r2SCAN+rVV10 predicts that C$_{13}$H$_{11}$FeN$_2$O$_9$ (P$\bar{1}$) has an E_above_hull of 226 meV/atom, a cohesion energy of 5.15 eV atom⁻¹ and a density of 1.86 g/cm^3.